Relaxed structures from a DFT study of CC(O)CCHO adsorbed on Ir(100)

They can include metastable forms and reference structures, such as a clean host or a free molecule. Learned potentials proposed many of the starting structures, and made any amorphous part.

A slab (C4HIr80O2), relaxed in rev-vdW-DF2 with the first 48 atoms held:
87
Lattice="10.9144 0 0 0 10.9144 0 0 0 25" pbc="T T F"
Ir 0 0 6
Ir 2.729 0 6
Ir 5.457 0 6
Ir 8.186 0 6
Ir 0 2.729 6
Ir 2.729 2.729 6
Ir 5.457 2.729 6
Ir 8.186 2.729 6
Ir 0 5.457 6
Ir 2.729 5.457 6
Ir 5.457 5.457 6
Ir 8.186 5.457 6
Ir 0 8.186 6
Ir 2.729 8.186 6
Ir 5.457 8.186 6
Ir 8.186 8.186 6
Ir 1.364 1.364 7.929
Ir 4.093 1.364 7.929
Ir 6.822 1.364 7.929
Ir 9.55 1.364 7.929
Ir 1.364 4.093 7.929
Ir 4.093 4.093 7.929
Ir 6.822 4.093 7.929
Ir 9.55 4.093 7.929
Ir 1.364 6.822 7.929
Ir 4.093 6.822 7.929
Ir 6.822 6.822 7.929
Ir 9.55 6.822 7.929
Ir 1.364 9.55 7.929
Ir 4.093 9.55 7.929
Ir 6.822 9.55 7.929
Ir 9.55 9.55 7.929
Ir 0 0 9.859
Ir 2.729 0 9.859
Ir 5.457 0 9.859
Ir 8.186 0 9.859
Ir 0 2.729 9.859
Ir 2.729 2.729 9.859
Ir 5.457 2.729 9.859
Ir 8.186 2.729 9.859
Ir 0 5.457 9.859
Ir 2.729 5.457 9.859
Ir 5.457 5.457 9.859
Ir 8.186 5.457 9.859
Ir 0 8.186 9.859
Ir 2.729 8.186 9.859
Ir 5.457 8.186 9.859
Ir 8.186 8.186 9.859
Ir 1.369 1.354 11.807
Ir 4.091 1.371 11.819
Ir 6.812 1.372 11.806
Ir 9.548 1.359 11.817
Ir 1.367 4.077 11.822
Ir 4.099 4.09 11.827
Ir 6.835 4.093 11.841
Ir 9.549 4.096 11.822
Ir 1.361 6.828 11.818
Ir 4.091 6.815 11.812
Ir 6.82 6.815 11.807
Ir 9.549 6.839 11.822
Ir 1.343 9.531 11.841
Ir 4.08 9.554 11.806
Ir 6.81 9.561 11.793
Ir 9.55 9.559 11.815
Ir 2.723 2.721 13.641
Ir 5.462 2.725 13.641
Ir 2.732 5.458 13.633
Ir 5.459 5.464 13.642
Ir 2.748 8.186 13.64
Ir 5.446 8.191 13.626
Ir 8.125 8.227 13.61
Ir 0.002 10.913 13.64
Ir 2.729 10.912 13.638
Ir 5.452 10.911 13.634
Ir 8.172 10.906 13.63
Ir 0.037 5.469 13.656
Ir 8.177 5.539 13.728
Ir 0.017 8.193 13.722
Ir 0.033 2.718 13.756
Ir 8.147 2.717 13.761
C 9.544 3.151 15.009
C 9.679 5.548 15.287
O 10.255 7.847 15.695
C 9.516 4.238 16.035
C 9.803 6.733 16.097
O 9.384 4.11 17.235
H 9.518 6.687 17.162

A slab (C4HIr80O2), relaxed in rev-vdW-DF2 with the first 48 atoms held:
87
Lattice="10.9144 0 0 0 10.9144 0 0 0 25" pbc="T T F"
Ir 0 0 6
Ir 2.729 0 6
Ir 5.457 0 6
Ir 8.186 0 6
Ir 0 2.729 6
Ir 2.729 2.729 6
Ir 5.457 2.729 6
Ir 8.186 2.729 6
Ir 0 5.457 6
Ir 2.729 5.457 6
Ir 5.457 5.457 6
Ir 8.186 5.457 6
Ir 0 8.186 6
Ir 2.729 8.186 6
Ir 5.457 8.186 6
Ir 8.186 8.186 6
Ir 1.364 1.364 7.929
Ir 4.093 1.364 7.929
Ir 6.822 1.364 7.929
Ir 9.55 1.364 7.929
Ir 1.364 4.093 7.929
Ir 4.093 4.093 7.929
Ir 6.822 4.093 7.929
Ir 9.55 4.093 7.929
Ir 1.364 6.822 7.929
Ir 4.093 6.822 7.929
Ir 6.822 6.822 7.929
Ir 9.55 6.822 7.929
Ir 1.364 9.55 7.929
Ir 4.093 9.55 7.929
Ir 6.822 9.55 7.929
Ir 9.55 9.55 7.929
Ir 0 0 9.859
Ir 2.729 0 9.859
Ir 5.457 0 9.859
Ir 8.186 0 9.859
Ir 0 2.729 9.859
Ir 2.729 2.729 9.859
Ir 5.457 2.729 9.859
Ir 8.186 2.729 9.859
Ir 0 5.457 9.859
Ir 2.729 5.457 9.859
Ir 5.457 5.457 9.859
Ir 8.186 5.457 9.859
Ir 0 8.186 9.859
Ir 2.729 8.186 9.859
Ir 5.457 8.186 9.859
Ir 8.186 8.186 9.859
Ir 1.38 1.351 11.828
Ir 4.093 1.372 11.822
Ir 6.817 1.361 11.819
Ir 9.556 1.371 11.8
Ir 1.356 4.086 11.802
Ir 4.092 4.089 11.816
Ir 6.83 4.096 11.802
Ir 9.55 4.1 11.818
Ir 1.362 6.808 11.817
Ir 4.087 6.823 11.827
Ir 6.804 6.83 11.845
Ir 9.544 6.817 11.822
Ir 9.553 9.544 11.802
Ir 1.369 9.55 11.809
Ir 4.091 9.561 11.827
Ir 6.818 9.558 11.812
Ir 8.224 0.006 13.627
Ir 10.898 0.001 13.631
Ir 2.721 2.721 13.633
Ir 5.469 2.737 13.629
Ir 8.194 2.73 13.635
Ir 10.912 2.727 13.635
Ir 0.004 5.449 13.637
Ir 8.178 5.452 13.639
Ir 8.201 8.193 13.637
Ir 10.906 8.183 13.629
Ir 2.661 0.004 13.698
Ir 5.567 0.046 13.69
Ir 2.645 8.203 13.686
Ir 5.525 8.229 13.733
Ir 2.688 5.443 13.759
Ir 5.49 5.442 13.763
C 4.086 5.843 15.021
C 3.966 8.227 15.221
O 4.173 10.655 15.261
C 4.626 9.421 15.618
C 4.106 6.948 16.028
H 5.338 9.443 16.451
O 4.223 6.875 17.23

A slab (C4HIr80O2), relaxed in rev-vdW-DF2 with the first 48 atoms held:
87
Lattice="10.9144 0 0 0 10.9144 0 0 0 25" pbc="T T F"
Ir 0 0 6
Ir 2.729 0 6
Ir 5.457 0 6
Ir 8.186 0 6
Ir 0 2.729 6
Ir 2.729 2.729 6
Ir 5.457 2.729 6
Ir 8.186 2.729 6
Ir 0 5.457 6
Ir 2.729 5.457 6
Ir 5.457 5.457 6
Ir 8.186 5.457 6
Ir 0 8.186 6
Ir 2.729 8.186 6
Ir 5.457 8.186 6
Ir 8.186 8.186 6
Ir 1.364 1.364 7.929
Ir 4.093 1.364 7.929
Ir 6.822 1.364 7.929
Ir 9.55 1.364 7.929
Ir 1.364 4.093 7.929
Ir 4.093 4.093 7.929
Ir 6.822 4.093 7.929
Ir 9.55 4.093 7.929
Ir 1.364 6.822 7.929
Ir 4.093 6.822 7.929
Ir 6.822 6.822 7.929
Ir 9.55 6.822 7.929
Ir 1.364 9.55 7.929
Ir 4.093 9.55 7.929
Ir 6.822 9.55 7.929
Ir 9.55 9.55 7.929
Ir 0 0 9.859
Ir 2.729 0 9.859
Ir 5.457 0 9.859
Ir 8.186 0 9.859
Ir 0 2.729 9.859
Ir 2.729 2.729 9.859
Ir 5.457 2.729 9.859
Ir 8.186 2.729 9.859
Ir 0 5.457 9.859
Ir 2.729 5.457 9.859
Ir 5.457 5.457 9.859
Ir 8.186 5.457 9.859
Ir 0 8.186 9.859
Ir 2.729 8.186 9.859
Ir 5.457 8.186 9.859
Ir 8.186 8.186 9.859
Ir 1.368 1.365 11.812
Ir 4.096 1.36 11.822
Ir 6.817 1.366 11.814
Ir 9.545 1.361 11.803
Ir 1.369 4.094 11.807
Ir 4.103 4.091 11.812
Ir 6.83 4.079 11.802
Ir 9.545 4.097 11.808
Ir 1.352 6.832 11.841
Ir 4.083 6.828 11.776
Ir 6.825 6.814 11.808
Ir 9.557 6.831 11.841
Ir 1.349 9.549 11.837
Ir 9.554 9.54 11.837
Ir 4.096 9.551 11.822
Ir 6.825 9.552 11.809
Ir 2.728 0.015 13.635
Ir 8.178 0.005 13.637
Ir 10.903 0.042 13.635
Ir -0.001 2.733 13.628
Ir 2.729 2.733 13.633
Ir 5.462 2.728 13.636
Ir 8.19 2.726 13.635
Ir 8.181 5.445 13.635
Ir 10.91 5.42 13.63
Ir 8.15 8.187 13.635
Ir 5.461 10.908 13.637
Ir 2.761 5.459 13.692
Ir 5.47 5.451 13.701
Ir 2.697 8.178 13.726
Ir 5.438 8.17 13.697
Ir 10.875 8.195 13.738
C 4.255 6.737 14.714
C 2.443 7.812 15.665
O 0.122 8.185 15.765
C 3.665 7.087 16.085
C 1.248 7.939 16.356
O 4.094 6.812 17.183
H 1.191 7.804 17.446
